Relaxed structures from a DFT study of these cases:
- the reaction Ga(CF3COO)* + F* + CF3COOH(g) → Ga(CF3COO)2* + HF(g) at a top Ga atom (originally bonded to 3 F and 2 O) on fluorinated β-Ga2O3(010), with 11.6 F per nm²
- the reaction Ga(CF3COO)2* + F* → Ga vacancy + GaF(CF3COO)2(g) at a top Ga atom (originally bonded to 3 F and 2 O) on fluorinated β-Ga2O3(010), with 11.6 F per nm²
- the reaction Ga* + 3 F* → Ga vacancy + GaF3(g) at a top Ga atom (originally bonded to 3 F and 2 O) on fluorinated β-Ga2O3(010), with 11.6 F per nm²
- the reaction Ga* + 3 F* + 2 CF3COOH(g) → Ga vacancy + GaF(CF3COO)2(g) + 2 HF(g) at a top Ga atom (originally bonded to 3 F and 2 O) on fluorinated β-Ga2O3(010), with 11.6 F per nm²
- the vacancy left by removing a top Ga atom (originally bonded to 3 F and 2 O) and 3 F on fluorinated β-Ga2O3(010), with 11.6 F per nm²
- a top Ga atom (originally bonded to 3 F and 2 O) carrying 1 CF3COO (the surface has 1 F fewer) on fluorinated β-Ga2O3(010), with 11.6 F per nm²
- a top Ga atom (originally bonded to 3 F and 2 O) carrying 2 CF3COO (the surface has 2 F fewer) on fluorinated β-Ga2O3(010), with 11.6 F per nm²

They can include metastable forms and reference structures, such as a clean host or a free molecule. Learned potentials proposed many of the starting structures, and made any amorphous part.

A slab (4 C, 36 F, 48 Ga and 60 O atoms), relaxed in r2SCAN+rVV10 with the first 48 atoms held:
148
Lattice="11.595 0 0 -2.9132 11.8541 0 0 0 30" pbc="T T F"
F 0.421 1.846 6.002
F 6.207 1.847 6.006
F 2.45 10.017 6.001
F 8.243 10.016 6
F 1.438 5.93 6.186
F 7.235 5.929 6.186
F 4.337 5.929 6.371
F 10.134 5.93 6.371
Ga 0.072 5.023 7.224
Ga 5.868 5.022 7.224
Ga 2.802 6.839 7.224
Ga 8.6 6.838 7.224
F 1.545 0.019 7.572
F 7.342 0.02 7.572
Ga 1.18 1.976 7.566
Ga 6.975 1.976 7.567
O 1.456 3.825 7.609
F 4.438 3.794 7.647
O 7.253 3.825 7.608
F 10.237 3.793 7.646
O 1.418 8.035 7.608
O 7.216 8.034 7.609
F -1.565 8.067 7.646
F 4.232 8.066 7.645
Ga 1.692 9.885 7.566
Ga 7.489 9.884 7.566
F 1.327 11.842 7.574
F 7.126 11.844 7.573
O 0.003 5.939 8.832
O 2.871 5.923 8.832
O 5.801 5.938 8.832
O 8.669 5.922 8.832
O 2.711 2.022 8.922
O 8.508 2.022 8.923
Ga 2.882 4.02 8.894
Ga 8.68 4.019 8.893
Ga -0.009 7.841 8.893
Ga 5.79 7.84 8.894
O 0.161 9.838 8.921
O 5.959 9.839 8.92
Ga 4.268 1.071 9.055
Ga 10.066 1.071 9.054
O 0.104 1.823 9.086
O 5.9 1.823 9.087
O 2.77 10.037 9.085
O 8.567 10.038 9.085
Ga -1.396 10.79 9.053
Ga 4.402 10.79 9.053
Ga -0.045 4.849 10.317
Ga 5.766 4.837 10.308
Ga 2.909 7.022 10.316
Ga 8.717 7.011 10.32
O 4.156 3.966 10.371
O 9.953 3.956 10.372
O -1.28 7.906 10.374
O 4.519 7.894 10.377
O 7.327 3.825 10.474
O 1.535 3.857 10.46
O 1.347 8.036 10.475
O 7.136 8.004 10.463
O 10.066 0.047 10.577
O 4.259 0.085 10.613
Ga 7.131 1.833 10.577
Ga 1.346 1.861 10.551
Ga 1.539 10.029 10.573
Ga 7.326 9.995 10.554
O -1.395 11.806 10.579
O 4.413 11.777 10.61
O 0.06 5.902 11.835
O 8.619 5.963 11.842
Ga 8.773 4.042 11.891
Ga 2.97 4.093 11.867
O 5.859 5.849 11.852
O 2.819 6.012 11.865
Ga -0.096 7.819 11.892
Ga 5.704 7.767 11.886
O 2.778 2.096 11.988
O 8.584 2.055 11.989
O 0.09 9.802 11.995
O 5.892 9.764 11.999
Ga 10.156 1.064 12.116
O 5.984 1.898 12.118
O 0.151 1.974 12.053
O 8.519 9.874 12.058
O 2.687 9.964 12.108
Ga -1.488 10.786 12.116
Ga 4.344 1.075 12.197
Ga 4.325 10.783 12.185
O 4.213 4.098 13.362
O 10.018 4.123 13.362
Ga 5.866 4.81 13.361
Ga 0.029 4.918 13.374
Ga 8.648 6.952 13.382
Ga 2.822 7.059 13.381
O -1.332 7.736 13.374
O 4.483 7.734 13.378
Ga 1.404 1.925 13.522
O 7.423 3.881 13.516
O 1.584 3.965 13.462
O 7.086 7.884 13.485
O 1.259 7.98 13.528
Ga 7.272 9.913 13.537
O 1.433 0.021 13.599
Ga 7.237 1.845 13.612
Ga 1.438 10.036 13.61
O 7.229 11.826 13.599
O 4.27 0.091 13.757
O 4.387 11.782 13.75
F 5.717 2.124 14.82
O 8.683 2.098 14.841
F -0.122 2.174 14.784
Ga 3.042 4.019 14.796
F 3.001 9.698 14.751
F 8.812 9.682 14.789
O 2.727 2.203 14.861
Ga 8.943 3.941 14.878
F 0.1 5.949 14.883
F 2.772 5.94 14.86
F 5.911 5.854 14.871
F 8.591 5.904 14.885
Ga 5.613 7.812 14.869
Ga -0.247 7.929 14.884
O 5.962 9.642 14.884
O 0.009 9.779 14.864
Ga 10.089 0.915 15.196
Ga -1.413 10.951 15.205
Ga 4.602 10.775 15.333
Ga 4.107 1.072 15.418
F 11.579 0.001 16.048
F 8.863 0.001 16.274
F 2.669 0.058 16.308
O 2.553 11.8 16.266
F 4.832 7.633 16.421
F 9.664 4.084 16.462
O 3.81 4.289 16.495
F -0.94 7.764 16.476
O 4.366 2.173 17.082
O 3.939 10.361 17.116
C 2.861 10.991 17.178
C 4.297 3.396 17.251
F 1.035 9.754 17.922
F 6.135 4.494 18.175
C 1.909 10.673 18.35
C 4.953 3.971 18.531
F 1.246 11.757 18.738
F 4.203 4.923 19.071
F 5.163 3.017 19.431
F 2.583 10.184 19.38

A slab (4 C, 36 F, 48 Ga and 60 O atoms), relaxed in r2SCAN+rVV10 with the first 48 atoms held:
148
Lattice="11.595 0 0 -2.9132 11.8541 0 0 0 30" pbc="T T F"
F 0.421 1.846 6.002
F 6.207 1.847 6.006
F 2.45 10.017 6.001
F 8.243 10.016 6
F 1.438 5.93 6.186
F 7.235 5.929 6.186
F 4.337 5.929 6.371
F 10.134 5.93 6.371
Ga 0.072 5.023 7.224
Ga 5.868 5.022 7.224
Ga 2.802 6.839 7.224
Ga 8.6 6.838 7.224
F 1.545 0.019 7.572
F 7.342 0.02 7.572
Ga 1.18 1.976 7.566
Ga 6.975 1.976 7.567
O 1.456 3.825 7.609
F 4.438 3.794 7.647
O 7.253 3.825 7.608
F 10.237 3.793 7.646
O 1.418 8.035 7.608
O 7.216 8.034 7.609
F -1.565 8.067 7.646
F 4.232 8.066 7.645
Ga 1.692 9.885 7.566
Ga 7.489 9.884 7.566
F 1.327 11.842 7.574
F 7.126 11.844 7.573
O 0.003 5.939 8.832
O 2.871 5.923 8.832
O 5.801 5.938 8.832
O 8.669 5.922 8.832
O 2.711 2.022 8.922
O 8.508 2.022 8.923
Ga 2.882 4.02 8.894
Ga 8.68 4.019 8.893
Ga -0.009 7.841 8.893
Ga 5.79 7.84 8.894
O 0.161 9.838 8.921
O 5.959 9.839 8.92
Ga 4.268 1.071 9.055
Ga 10.066 1.071 9.054
O 0.104 1.823 9.086
O 5.9 1.823 9.087
O 2.77 10.037 9.085
O 8.567 10.038 9.085
Ga -1.396 10.79 9.053
Ga 4.402 10.79 9.053
Ga -0.032 4.849 10.317
Ga 5.762 4.842 10.312
Ga 2.904 7.012 10.323
Ga 8.711 7.019 10.317
O 4.157 3.961 10.37
O 9.959 3.972 10.37
O -1.28 7.902 10.375
O 4.509 7.892 10.374
O 1.537 3.839 10.47
O 7.338 3.851 10.461
O 1.34 8.025 10.477
O 7.131 8.012 10.466
O 4.267 0.075 10.608
O 10.062 0.054 10.582
Ga 1.348 1.842 10.565
Ga 7.14 1.856 10.552
Ga 1.529 10.019 10.572
Ga 7.332 9.999 10.559
O -1.396 11.785 10.601
O 4.411 11.799 10.582
O 0.071 5.886 11.847
Ga 2.981 4.059 11.878
Ga 8.782 4.089 11.882
O 5.855 5.865 11.85
O 2.813 5.979 11.86
O 8.612 6.004 11.858
Ga -0.106 7.803 11.897
Ga 5.683 7.775 11.888
O 2.793 2.064 12.003
O 8.6 2.087 11.964
O 0.084 9.795 12.002
O 5.871 9.767 11.978
Ga 10.164 1.075 12.12
O 0.186 1.93 12.086
O 5.976 1.967 12.066
O 2.681 9.943 12.107
O 8.492 9.888 12.088
Ga 4.306 10.783 12.125
Ga 4.376 1.073 12.183
Ga -1.499 10.779 12.162
O 10.031 4.119 13.348
O 4.231 4.102 13.362
Ga 5.871 4.847 13.373
Ga 0.065 4.862 13.367
Ga 2.81 6.997 13.388
Ga 8.617 7.01 13.395
O -1.339 7.743 13.383
O 4.444 7.731 13.371
Ga 7.279 1.916 13.522
O 1.619 3.91 13.492
O 7.446 3.935 13.487
O 7.038 7.928 13.52
O 1.269 7.954 13.53
Ga 7.188 9.948 13.546
O 7.28 0.016 13.605
Ga 1.443 1.861 13.584
Ga 1.419 10.017 13.605
O 7.187 11.848 13.607
O 4.346 0.077 13.744
O -1.489 11.809 13.702
F 5.778 2.241 14.736
O 8.67 2.134 14.831
F -0.113 2.174 14.773
Ga 3.092 3.956 14.815
F 8.686 9.647 14.827
O -0.002 9.744 14.844
F 2.975 9.723 14.82
O 5.784 9.734 14.842
O 2.838 2.128 14.879
Ga 8.962 3.975 14.866
F 0.129 5.911 14.86
F 2.805 5.89 14.88
F 5.875 5.897 14.877
F 8.585 5.927 14.879
Ga -0.218 7.887 14.877
Ga 5.531 7.886 14.88
Ga 10.029 0.931 15.211
Ga 4.429 10.955 15.218
Ga -1.498 10.815 15.301
Ga 4.369 1.076 15.382
F 5.935 0.028 16.082
F 11.443 0.056 16.07
F 8.683 0.012 16.253
O 3.013 0.032 16.404
F 9.685 4.103 16.45
O 3.81 4.192 16.549
F -0.857 7.681 16.485
F 4.819 7.698 16.462
O 4.596 2.125 17.059
C 4.311 3.306 17.304
O -1.265 10.445 17.27
C -0.279 11.186 17.398
F 1.765 11.216 18.562
F 5.126 5.006 18.739
C 0.45 11.317 18.746
C 4.566 3.802 18.75
F 3.089 0.672 19.255
F 5.348 2.961 19.415
F 3.383 3.878 19.377
F 0.05 10.388 19.595

A slab (4 C, 36 F, 48 Ga and 60 O atoms), relaxed in r2SCAN+rVV10 with the first 48 atoms held:
148
Lattice="11.595 0 0 -2.9132 11.8541 0 0 0 30" pbc="T T F"
F 0.421 1.846 6.002
F 6.207 1.847 6.006
F 2.45 10.017 6.001
F 8.243 10.016 6
F 1.438 5.93 6.186
F 7.235 5.929 6.186
F 4.337 5.929 6.371
F 10.134 5.93 6.371
Ga 0.072 5.023 7.224
Ga 5.868 5.022 7.224
Ga 2.802 6.839 7.224
Ga 8.6 6.838 7.224
F 1.545 0.019 7.572
F 7.342 0.02 7.572
Ga 1.18 1.976 7.566
Ga 6.975 1.976 7.567
O 1.456 3.825 7.609
F 4.438 3.794 7.647
O 7.253 3.825 7.608
F 10.237 3.793 7.646
O 1.418 8.035 7.608
O 7.216 8.034 7.609
F -1.565 8.067 7.646
F 4.232 8.066 7.645
Ga 1.692 9.885 7.566
Ga 7.489 9.884 7.566
F 1.327 11.842 7.574
F 7.126 11.844 7.573
O 0.003 5.939 8.832
O 2.871 5.923 8.832
O 5.801 5.938 8.832
O 8.669 5.922 8.832
O 2.711 2.022 8.922
O 8.508 2.022 8.923
Ga 2.882 4.02 8.894
Ga 8.68 4.019 8.893
Ga -0.009 7.841 8.893
Ga 5.79 7.84 8.894
O 0.161 9.838 8.921
O 5.959 9.839 8.92
Ga 4.268 1.071 9.055
Ga 10.066 1.071 9.054
O 0.104 1.823 9.086
O 5.9 1.823 9.087
O 2.77 10.037 9.085
O 8.567 10.038 9.085
Ga -1.396 10.79 9.053
Ga 4.402 10.79 9.053
Ga -0.032 4.849 10.317
Ga 5.762 4.841 10.312
Ga 2.904 7.012 10.323
Ga 8.711 7.019 10.317
O 4.157 3.961 10.369
O 9.959 3.971 10.37
O -1.28 7.902 10.375
O 4.509 7.892 10.374
O 1.537 3.838 10.47
O 7.338 3.851 10.461
O 1.34 8.025 10.477
O 7.132 8.012 10.466
O 4.267 0.075 10.608
O 10.062 0.054 10.582
Ga 1.348 1.842 10.566
Ga 7.14 1.856 10.552
Ga 1.529 10.019 10.572
Ga 7.332 9.999 10.559
O -1.396 11.785 10.602
O 4.411 11.799 10.582
O 0.071 5.885 11.847
O 5.856 5.866 11.85
Ga 2.981 4.059 11.877
Ga 8.783 4.089 11.882
O 2.813 5.979 11.86
O 8.613 6.003 11.858
Ga -0.106 7.803 11.897
Ga 5.683 7.776 11.888
O 2.792 2.064 12.004
O 8.6 2.087 11.964
O 0.084 9.795 12.002
O 5.871 9.767 11.977
Ga 10.164 1.076 12.121
O 0.186 1.931 12.086
O 5.976 1.965 12.066
O 2.681 9.943 12.107
O 8.492 9.889 12.088
Ga 4.306 10.783 12.124
Ga 4.376 1.073 12.183
Ga -1.499 10.779 12.162
O 10.03 4.119 13.35
O 4.233 4.102 13.359
Ga 5.871 4.848 13.373
Ga 0.064 4.861 13.368
Ga 2.809 6.996 13.388
Ga 8.616 7.01 13.394
O -1.339 7.743 13.382
O 4.444 7.731 13.369
Ga 7.279 1.915 13.523
O 1.619 3.91 13.492
O 7.446 3.935 13.488
O 7.037 7.929 13.519
O 1.269 7.953 13.53
Ga 7.188 9.948 13.545
O 7.28 0.015 13.605
Ga 1.443 1.862 13.585
Ga 1.419 10.017 13.604
O 7.187 11.848 13.607
O 4.343 0.077 13.745
O -1.49 11.81 13.702
F 5.777 2.239 14.736
O 8.669 2.133 14.831
F -0.113 2.174 14.774
Ga 3.097 3.956 14.813
F 8.686 9.646 14.827
O -0.002 9.744 14.845
F 2.975 9.721 14.818
O 5.784 9.733 14.842
O 2.836 2.13 14.883
Ga 8.959 3.976 14.867
F 0.128 5.91 14.861
F 2.802 5.888 14.881
F 5.878 5.9 14.876
F 8.585 5.929 14.878
Ga -0.219 7.887 14.877
Ga 5.53 7.886 14.878
Ga 10.027 0.931 15.211
Ga 4.428 10.953 15.217
Ga -1.499 10.815 15.301
Ga 4.366 1.074 15.383
F 5.932 0.024 16.081
F 11.44 0.055 16.071
F 8.681 0.01 16.253
O 3.009 0.032 16.405
F 9.679 4.104 16.452
O 3.868 4.202 16.524
F -0.859 7.681 16.484
F 4.808 7.696 16.456
O 4.608 2.124 17.057
C 4.388 3.324 17.275
O -1.268 10.443 17.27
C -0.284 11.185 17.399
F 5.9 4.681 18.444
C 4.845 3.886 18.645
F 1.758 11.263 18.569
C 0.44 11.32 18.748
F 3.866 4.596 19.202
F 3.04 0.66 19.271
F 5.195 2.908 19.471
F 0.067 10.369 19.586

A molecule (4 C, 7 F, 1 Ga and 4 O atoms), relaxed in r2SCAN+rVV10:
16
pbc="F F F"
Ga -0.989 0.133 0.646
F -2.425 0.325 1.581
O -0.505 2.003 -0.069
C 0.521 1.89 0.635
C 1.576 3.005 0.709
F 1.278 4.003 -0.113
F 1.636 3.474 1.958
F 2.771 2.512 0.377
O 0.713 0.834 1.317
O -0.503 -1.865 0.728
C -0.721 -1.861 -0.503
C -0.594 -3.137 -1.349
F -0.101 -4.139 -0.634
F 0.21 -2.909 -2.39
F -1.801 -3.482 -1.807
O -1.067 -0.784 -1.085
